Computed values

According to r2SCAN+rVV10, the (100) surface of tetragonal Cs₂AsCl₅ (I4mm) has a surface energy σ of 0.2 J/m².
At the r2SCAN meta-GGA level, Ta3Ge2 (P4/mbm) shows a shear modulus μ of 97 GPa and an elastic modulus (E) of 251 GPa.
According to r2SCAN meta-GGA, the (012) surface of MnP-type NiSi (Pnma) (no spin) has a surface energy σ of 1.8 J/m².
According to r2SCAN+rVV10, the (201) surface of tetragonal SnTe₂ (I4/mcm) has a surface energy σ of 0.3 J/m².